{"formula": "CrB-type strontium monosilicide (100)", "case": "film 9.6 angstroms in thickness", "xc": "PBE+D3(BJ)", "electron work function [eV]": 3.17}